DFT results

manganese tetraboride (space group Pnnm), -1.5% uniaxial strain along [001] | r2SCAN | magnetic moment 0.14 Bohr magnetons per atom
gallium(II) sulfide (space group Pnnm), started as Pnnm | PBEsol (remark: doubtful) | cell parameter a 4.599 angstrom | b lattice parameter 9.582 angstrom | cell parameter along the c axis 3.637 angstrom | average nearest-neighbor distance 2.326 angstrom | shortest interatomic distance involving Ga 2.326 angstrom